DFT results

PBEsol+D3(BJ) gives a sheet of TeSe2 (space group R-3m) (2 layers) an electron affinity of 5.32 eV.
LDA gives a substitutional Zn impurity at the Al site (site 6 of 6) in monoclinic Al₆N₂P₃As (space group #8) (1 out of 18) (remark: doubtful: it includes the strain energy of another functional's geometry) a substitution energy of 1.28 eV.
PET-MAD-S 1.6 (machine-learned potential) predicts that a substitutional Ge impurity at the Sb site in half-Heusler RuZrSb (1 out of 8) has a substitution energy of 0.92 eV.
HSE06 gives a (101)-oriented tetragonal ZnPdLa₄ surface (space group #124) (9.3 Å slab) (remark: doubtful: it includes the strain energy of another functional's geometry) a surface energy of 0.70 J/m2.
PET-OMAD-S (machine-learned potential) predicts that a (110)-oriented monoclinic Hf₂Se₃ surface (space group #11) (12.7 Å slab) (remark: doubtful: the cell's symmetry or starting geometry may have kept it from a lower structure) has a surface energy of 1.31 J/m2.
r2SCAN predicts that a (101̄1)-oriented rhombohedral GaFe₆ surface (space group #166) (10.2 Å slab) has a mean distance to the nearest neighbour of 2.381 Å, a distance between the film's outermost nuclei of 9.514 Å and a shortest distance between two atoms of 2.311 Å.
r2SCAN+D4 predicts that the neutral Au self-interstitial in tetragonal Au₂Mg₂Ba (space group #139) (25 atoms per supercell) has a density of states within about 0.4 eV of the Fermi level of 0.480 states/eV per atom.
HSE06 predicts that a substitutional Ga impurity at the Al site (next to 2 Al and 6 Au) in monoclinic Al₃Au₇La₂ (space group #10) (1 out of 6) has a density of states within about 0.4 eV of the Fermi level of 0.374 states/eV per atom.
r2SCAN predicts that a substitutional Zn impurity at the Pt site in orthorhombic Ni₄PtMn₃ (space group #65) (1 out of 4) has a density of states within about 0.4 eV of the Fermi level of 0.578 states/eV per atom, a spin polarisation near the Fermi level of -28.06 %, a net spin moment of the cell of 55.85 μB and a largest spin moment on one atom of 3.797 μB.
r2SCAN gives the (10-11) surface of MgCu6Zn6 (space group P6/mmm) (11.4 Å film) a work function of 4.50 eV.
PBEsol gives a (010)-oriented orthorhombic Te surface (space group #19) (4.2 Å slab) a mean distance to the nearest neighbour of 2.743 Å, a distance between the film's outermost nuclei of 2.446 Å and a shortest distance between two atoms of 2.742 Å.
PBEsol gives NbPtGe (space group Pnma) a density of states within about 0.4 eV of the Fermi level of 0.646 states/eV per atom.
HSE06 predicts that a (100)-oriented film of ZnEuSbF (approx. thickness 8 Å, P instead of the outermost Sb) has an electron affinity of 1.77 eV.
r2SCAN gives Ru4Ni3 (space group C2/m) a density of states within about 0.2 eV of the Fermi level of 1.046 states/eV per atom.
PBEsol gives cubic PtSrBa (space group #216) a bulk modulus of 32 GPa.
HSE06 predicts that a (100)-oriented tetragonal Bi₄Ni surface (space group #125) (9.7 Å slab) has a density of states within about 0.2 eV of the Fermi level of 0.431 states/eV per atom.